Calculations on CaInF3 (R3m) with DFT-r2SCAN yield a max. longitudinal piezo coefficient e of 0.97 C m⁻², a highest longitudinal piezoelectric charge constant d of 56.7 pC/N, a max. piezo charge constant d (shear mode) of 61.8 pC/N, an absolute value of the hydrostatic piezoelectric modulus dh of 27.7 pC/N, a maximum longitudinal piezoelectric voltage coefficient of 368 mV m/N and a maximum k_t² of 24.0 %.